| Formula | Symmetry | Method | Result |
|---|---|---|---|
| orthorhombic ScRhGe | #62 | r2SCAN meta-GGA | plasma frequency 2.64 eV; rms Fermi velocity 3.63 ×10⁵ m/s; resistivity times mean free path 27.0 ×10⁻¹⁶ Ω m²; lowest plasma frequency 2.17 eV; highest plasma frequency 3.01 eV; resistivity times mean free path along best axis 20.5 ×10⁻¹⁶ Ω m² |
| orthorhombic Mg2Co5Ge4 | #69 | r2SCAN meta-GGA | plasma frequency 3.18 eV; rms Fermi velocity 3.64 ×10⁵ m/s; resistivity times mean free path 19.6 ×10⁻¹⁶ Ω m²; lowest plasma frequency 2.30 eV; highest plasma frequency 4.35 eV; resistivity times mean free path along best axis 11.8 ×10⁻¹⁶ Ω m² |
| orthorhombic Zr7Co2Rh2 | #44 | r2SCAN meta-GGA | plasma frequency 1.45 eV; rms Fermi velocity 1.43 ×10⁵ m/s; resistivity times mean free path 37.3 ×10⁻¹⁶ Ω m²; lowest plasma frequency 1.03 eV; highest plasma frequency 1.98 eV; resistivity times mean free path along best axis 21.9 ×10⁻¹⁶ Ω m² |
| orthorhombic CaAu7Zn5 | #44 | r2SCAN meta-GGA | plasma frequency 5.67 eV; rms Fermi velocity 8.53 ×10⁵ m/s; resistivity times mean free path 13.6 ×10⁻¹⁶ Ω m²; lowest plasma frequency 5.40 eV; highest plasma frequency 5.84 eV; resistivity times mean free path along best axis 13.0 ×10⁻¹⁶ Ω m² |
| monoclinic Ta2WMo6 | #12 | r2SCAN meta-GGA | plasma frequency 6.74 eV; rms Fermi velocity 7.78 ×10⁵ m/s; resistivity times mean free path 8.82 ×10⁻¹⁶ Ω m²; lowest plasma frequency 6.68 eV; highest plasma frequency 6.84 eV; resistivity times mean free path along best axis 8.66 ×10⁻¹⁶ Ω m² |
| CaNi2In3 | Cmcm | r2SCAN meta-GGA | plasma frequency 3.97 eV; rms Fermi velocity 5.16 ×10⁵ m/s; resistivity times mean free path 17.5 ×10⁻¹⁶ Ω m²; lowest plasma frequency 3.03 eV; highest plasma frequency 4.50 eV; resistivity times mean free path along best axis 14.7 ×10⁻¹⁶ Ω m² |
| Pd4Si | P4/nbm | r2SCAN meta-GGA | plasma frequency 5.08 eV; rms Fermi velocity 5.97 ×10⁵ m/s; resistivity times mean free path 11.9 ×10⁻¹⁶ Ω m²; lowest plasma frequency 5.01 eV; highest plasma frequency 5.23 eV; resistivity times mean free path along best axis 10.9 ×10⁻¹⁶ Ω m² |
| tetragonal NiPt3Cu12 | #123 | r2SCAN meta-GGA | plasma frequency 6.01 eV; rms Fermi velocity 6.36 ×10⁵ m/s; resistivity times mean free path 9.57 ×10⁻¹⁶ Ω m²; lowest plasma frequency 5.91 eV; highest plasma frequency 6.07 eV; resistivity times mean free path along best axis 9.48 ×10⁻¹⁶ Ω m² |
| orthorhombic Hf3Rh4Ge2Si2 | #71 | r2SCAN meta-GGA | plasma frequency 3.22 eV; rms Fermi velocity 3.71 ×10⁵ m/s; resistivity times mean free path 20.5 ×10⁻¹⁶ Ω m²; lowest plasma frequency 2.38 eV; highest plasma frequency 4.24 eV; resistivity times mean free path along best axis 13.2 ×10⁻¹⁶ Ω m² |
| tetragonal Cu3AlSe4 | #121 | r2SCAN meta-GGA | plasma frequency 3.30 eV; rms Fermi velocity 3.30 ×10⁵ m/s; resistivity times mean free path 16.8 ×10⁻¹⁶ Ω m²; lowest plasma frequency 3.26 eV; highest plasma frequency 3.32 eV; resistivity times mean free path along best axis 16.2 ×10⁻¹⁶ Ω m² |
| RhPtAgIn | F-43m | r2SCAN meta-GGA | plasma frequency 5.26 eV; rms Fermi velocity 9.63 ×10⁵ m/s; resistivity times mean free path 17.3 ×10⁻¹⁶ Ω m² |
| monoclinic Ca2In4Sn3 | #12 | r2SCAN meta-GGA | plasma frequency 5.40 eV; rms Fermi velocity 7.60 ×10⁵ m/s; resistivity times mean free path 13.8 ×10⁻¹⁶ Ω m²; lowest plasma frequency 4.12 eV; highest plasma frequency 6.13 eV; resistivity times mean free path along best axis 11.1 ×10⁻¹⁶ Ω m² |
| Ca2Pt2Ag | Immm | r2SCAN meta-GGA | plasma frequency 4.55 eV; rms Fermi velocity 7.31 ×10⁵ m/s; resistivity times mean free path 18.8 ×10⁻¹⁶ Ω m²; lowest plasma frequency 3.76 eV; highest plasma frequency 5.52 eV; resistivity times mean free path along best axis 13.9 ×10⁻¹⁶ Ω m² |
| tetragonal BaPdPtAs2 | #139 | r2SCAN meta-GGA | plasma frequency 3.87 eV; rms Fermi velocity 5.66 ×10⁵ m/s; resistivity times mean free path 20.4 ×10⁻¹⁶ Ω m²; lowest plasma frequency 1.91 eV; highest plasma frequency 4.54 eV; resistivity times mean free path along best axis 15.2 ×10⁻¹⁶ Ω m² |
| tetragonal MgZr2Nb | #123 | r2SCAN meta-GGA | plasma frequency 3.60 eV; rms Fermi velocity 3.32 ×10⁵ m/s; resistivity times mean free path 13.7 ×10⁻¹⁶ Ω m²; lowest plasma frequency 3.33 eV; highest plasma frequency 3.73 eV; resistivity times mean free path along best axis 12.5 ×10⁻¹⁶ Ω m² |
| TiMo2 | I4/mmm | r2SCAN meta-GGA | plasma frequency 6.10 eV; rms Fermi velocity 5.64 ×10⁵ m/s; resistivity times mean free path 7.78 ×10⁻¹⁶ Ω m²; lowest plasma frequency 4.25 eV; highest plasma frequency 6.84 eV; resistivity times mean free path along best axis 6.21 ×10⁻¹⁶ Ω m² |